Calculated properties

Compound & Case & Theory & Remark & Work function with the adsorbate [eV] \\
\hline
adsorbate-free Pt(111) & adsorbed product of the step H2 → H* + H* (H2 dissociates at a bond to H), coverage 0.94 per nm² & r2SCAN on r2SCAN+rVV10 geometries & the program warned about the relaxation's electronic state; the product may have lower forms & 5.73 \\
bare Ru(0001) & intact adsorbed SiH2(NEt2)2, coverage 0.63 per nm² & r2SCAN on r2SCAN+rVV10 geometries & at best metastable, as a reacted form is lower & 4.11 \\
clean Si-Co-Si trilayer-terminated CoSi2(111) & reacted TiI4 (split into I3Ti (on Co and Si) and I (on Co and Si)), coverage 0.91 per nm² & r2SCAN on r2SCAN+rVV10 geometries & other products may be lower & 4.95 \\
(111) face of TiN with a full O adlayer, one-third H-capped, occupying the positions of the missing next N layer & intact adsorbed MeOH, coverage 1.08 per nm² & r2SCAN on r2SCAN+rVV10 geometries & an idealized termination & 3.52 \\
bare Ti(0001) & reacted EtOH (split into C2H5O (on Ti) and H (on Ti)), coverage 0.84 per nm² & r2SCAN on r2SCAN+rVV10 geometries & other products may be lower & 3.93 \\
adsorbate-free Al(111) & adsorbed product of the step NH3 → NH2* + H* (NH3 dissociates at a bond to H), coverage 0.91 per nm² & r2SCAN on r2SCAN+rVV10 geometries & the product may have lower forms & 3.86 \\
adsorbate-free W(110) & intact adsorbed benzaldehyde, coverage 0.88 per nm² & r2SCAN on r2SCAN+rVV10 geometries & - & 4.15 \\
adsorbate-free Rh(111) & intact adsorbed Al(NMe2)3, coverage 1.01 per nm² & r2SCAN on r2SCAN+rVV10 geometries & - & 3.31 \\
adsorbate-free Cu(110) & adsorbed product of the step H2 → H* + H* (H2 dissociates at a bond to H), coverage 0.93 per nm² & r2SCAN on r2SCAN+rVV10 geometries & the product may have lower forms & 4.64 \\
p(2×2)-O/Ir(111) (0.25 ML, fcc hollow) & intact adsorbed SiH3(NMe2), coverage 0.98 per nm² & r2SCAN on r2SCAN+rVV10 geometries & at best metastable, as a reacted form is lower & 4.64 \\